DFT results

| compound | space group | system | functional | remark | result |
|---|---|---|---|---|---|
| AuCuBi | P4/nmm, No. 129 | (100)-oriented surface, d_slab = 10.5 Å | MACE-MPA-0 (machine-learned potential) | - | surface energy per unit area 0.58 J/m² |
| zinc-blende indium(III) arsenide | - | neutral In vacancy (VIn), supercell of 32 atoms | DFT (PBE) | doubtful: the moment doesn't fit the electron count, so bands are partly filled on this k-mesh | calculated energy gap between occupied and unoccupied states 0.000 eV |
| Cs6O2ICl | P-6m2 | (11-20) surface, 12.2 Å film | DFT-LDA | doubtful: it includes the strain energy of another functional's geometry | surface energy per unit area 0.15 J/m² |
| ordered Ge1.5Si1.5N4 | Pm, No. 6 | In atom occupying a Ge lattice site (InGe) (site 3 of 3), 1 of 6 replaced | DFT (PBEsol) | - | calculated maximum gap around the Fermi energy 2.943 eV; calculated energy gap between occupied and unoccupied states 0.000 eV |
| TiCuAl2 | P4/mmm, No. 123 | - | PET-MAD-S 1.6 (machine-learned potential) | without LO-TO splitting | highest phonon wavenumber at q = 0 (without LO–TO splitting) 296 1/cm |
| SnSiGe2S4Se4 | Pm, No. 6 | neutral Sn antisite on the S site (SnS) (next to 2 Ge and 1 Si), supercell of 24 atoms | PBE+D3(BJ) | - | mean density of states in a window of roughly ±0.4 eV centred on EF 0.242 states/eV per atom |
| Zr2N2O | Pnma | (001) surface, 8.4 Å film | DFT (PBEsol) | - | ionisation energy 5.43 eV |
| HfSSe | C2/m, No. 12 | nanosheet, 3-layer | DFT (PBE) | - | ionisation energy 5.85 eV |